Q: What does r²SCAN give for Y2AlGe2 (Immm)?
A: The absorption cross section per particle volume (C_abs/V) for a small sphere immersed in water, 400 to 700 nm is 13 μm²/μm³ and the absorption cross section per particle volume (C_abs/V) for a small sphere immersed in water, 700 to 1350 nm is 4.9 μm²/μm³.

Q: What does r²SCAN give for IrGa₂Al (Cmcm)?
A: The absorption cross section per particle volume (C_abs/V) for a small sphere immersed in water, 400 to 700 nm is 13 μm²/μm³ and the absorption cross section per particle volume (C_abs/V) for a small sphere immersed in water, 700 to 1350 nm is 6.5 μm²/μm³.

Q: What does r²SCAN give for Cu8ZnAl2 (P-1)?
A: The absorption cross section per particle volume (C_abs/V) for a small sphere immersed in water, 400 to 700 nm is 25 μm²/μm³ and the absorption cross section per particle volume (C_abs/V) for a small sphere immersed in water, 700 to 1350 nm is 0.86 μm²/μm³.

Q: What does r²SCAN give for C15b MgCu₄Sn?
A: The absorption cross section per particle volume (C_abs/V) for a small sphere immersed in water, 400 to 700 nm is 12 μm²/μm³ and the absorption cross section per particle volume (C_abs/V) for a small sphere immersed in water, 700 to 1350 nm is 1.7 μm²/μm³.

Task: estimate the r²SCAN result for TiNi₆Al₅ (Immm).
Answer: absorption cross section per particle volume (C_abs/V) for a small sphere immersed in water, 400 to 700 nm 18 μm²/μm³ and absorption cross section per particle volume (C_abs/V) for a small sphere immersed in water, 700 to 1350 nm 7.0 μm²/μm³

Q: What does r²SCAN give for HfCuGe (P6₃/mmc)?
A: The absorption cross section per particle volume (C_abs/V) for a small sphere immersed in water, 400 to 700 nm is 14 μm²/μm³ and the absorption cross section per particle volume (C_abs/V) for a small sphere immersed in water, 700 to 1350 nm is 4.5 μm²/μm³.

Task: estimate the r²SCAN result for Tm₂Mo₃Si₄ (P2₁/c).
Answer: absorption cross section per particle volume (C_abs/V) for a small sphere immersed in water, 400 to 700 nm 12 μm²/μm³ and absorption cross section per particle volume (C_abs/V) for a small sphere immersed in water, 700 to 1350 nm 4.9 μm²/μm³

Task: estimate the r²SCAN result for Hf₄Bi₂SbP (P3̄m1).
Answer: absorption cross section per particle volume (C_abs/V) for a small sphere immersed in water, 400 to 700 nm 13 μm²/μm³ and absorption cross section per particle volume (C_abs/V) for a small sphere immersed in water, 700 to 1350 nm 5.5 μm²/μm³

Q: What does r²SCAN give for YMg₂Cu₂ (I4/mmm)?
A: The absorption cross section per particle volume (C_abs/V) for a small sphere immersed in water, 400 to 700 nm is 28 μm²/μm³ and the absorption cross section per particle volume (C_abs/V) for a small sphere immersed in water, 700 to 1350 nm is 4.3 μm²/μm³.

Task: estimate the r²SCAN result for Fe₂MnGa (F4̄3m).
Answer: absorption cross section per particle volume (C_abs/V) for a small sphere immersed in water, 400 to 700 nm 17 μm²/μm³ and absorption cross section per particle volume (C_abs/V) for a small sphere immersed in water, 700 to 1350 nm 7.2 μm²/μm³

Q: What does r²SCAN give for MgNi2RhC (P4/mmm)?
A: The absorption cross section per particle volume (C_abs/V) for a small sphere immersed in water, 400 to 700 nm is 21 μm²/μm³ and the absorption cross section per particle volume (C_abs/V) for a small sphere immersed in water, 700 to 1350 nm is 5.5 μm²/μm³.

Q: What does r²SCAN give for NbPdAl (Cmcm)?
A: The absorption cross section per particle volume (C_abs/V) for a small sphere immersed in water, 400 to 700 nm is 15 μm²/μm³ and the absorption cross section per particle volume (C_abs/V) for a small sphere immersed in water, 700 to 1350 nm is 4.8 μm²/μm³.

Task: estimate the r2SCAN+rVV10 result for Ca₂Y₃Se₆ (C2/m).
Answer: absorption cross section per particle volume (C_abs/V) for a small sphere immersed in water, 400 to 700 nm 0.96 μm²/μm³ and absorption cross section per particle volume (C_abs/V) for a small sphere immersed in water, 700 to 1350 nm 11 μm²/μm³

Task: estimate the r²SCAN result for ScZr₄Pd₅ (P4/mmm).
Answer: absorption cross section per particle volume (C_abs/V) for a small sphere immersed in water, 400 to 700 nm 30 μm²/μm³ and absorption cross section per particle volume (C_abs/V) for a small sphere immersed in water, 700 to 1350 nm 4.1 μm²/μm³

Task: estimate the r²SCAN result for La₃Rh₄In₄ (Immm).
Answer: absorption cross section per particle volume (C_abs/V) for a small sphere immersed in water, 400 to 700 nm 15 μm²/μm³ and absorption cross section per particle volume (C_abs/V) for a small sphere immersed in water, 700 to 1350 nm 5.2 μm²/μm³

Q: What does r²SCAN give for Ni₃BAs (C2/m)?
A: The absorption cross section per particle volume (C_abs/V) for a small sphere immersed in water, 400 to 700 nm is 16 μm²/μm³ and the absorption cross section per particle volume (C_abs/V) for a small sphere immersed in water, 700 to 1350 nm is 4.7 μm²/μm³.